First-principles data

[DFT (r2SCAN)] AgNi (112̄0) surface (space group P6̄m2, no. 187), 8.1-Å-thick slab: mean NN distance = 2.481 angstrom, slab thickness between the outermost nuclei = 7.140 angstrom, shortest interatomic contact = 2.324 angstrom
[PBE+D3(BJ)] ordered InSe₀.₅S₀.₅ (space group P3̄m1, no. 164): C13 = 13.23 GPa, C33 = 37.44 GPa, C44 = 9.38 GPa
[DFT-PBEsol] C₅Si₄Ta (space group R3m, no. 160), B_C defect (site 5 of 5), 5% B-doped: a-axis length = 3.143 angstrom, c lattice constant = 39.22 angstrom, avg. dopant–NN distance (4 neighbors) = 1.950 angstrom, relative change in volume per atom = 1.043 %
[DFT-PBEsol] GeSiW (space group I4mm, no. 107), Al_Ge defect, 20% Al-doped: a-axis length = 3.246 angstrom, c lattice constant = 8.044 angstrom, avg. dopant–NN distance (10 neighbors) = 2.663 angstrom, relative change in volume per atom = -0.002 %
[DFT-PBE] CoIrSi₂ (001) surface (space group P2₁, no. 4), 9.3-Å-thick slab: mean NN distance = 2.358 angstrom, slab thickness between the outermost nuclei = 7.560 angstrom, shortest interatomic contact = 2.301 angstrom
[DFT-PBEsol] CrF₆Li₂ (100) surface (space group P4₂/mnm, no. 136), 6.9-Å-thick slab: total magnetic moment per atom = 0.22 Bohr magnetons per atom
[PBEsol+D3(BJ)] Na₂O₃Zn₂ (space group P4₃2₁2, no. 96), N_O defect (4-fold site), 1/12 substitution: total magnetic moment per cell = 1 μB
[DFT-PBEsol] ordered Hg₀.₇₅Zn₀.₂₅Se₀.₅Te₀.₅ (010) surface (space group Cm, no. 8), 10.9-Å-thick slab: IP = 5.08 eV
[hybrid DFT (HSE06)] ordered SnSe₀.₃₇₅S₀.₆₂₅ (space group Cm, no. 8) (remark: doubtful: it includes the strain energy of another functional's geometry): energy of mixing ΔE_mix (reference states: SnS and SnSe, both in space group Pnma) = 3.711 meV per atom
[DFT (r2SCAN)] 1T-titanium(IV) selenide, two-dimensional crystal, 5-layer-thick film: E_vac − E_F = 5.47 eV
[PET-OMat-S (machine-learned potential)] HfN₃Ti₂ (110) surface (space group I4/mmm, no. 139), 8.7-Å-thick slab: surface energy per unit area = 1.12 J m⁻²
[DFT (LDA)] ordered Cd₀.₈Zn₀.₂Te (space group Cm, no. 8), As_Te defect (site 5 of 5), 1/15 substitution (remark: doubtful: it includes the strain energy of another functional's geometry): substitutional energy = 1.19 eV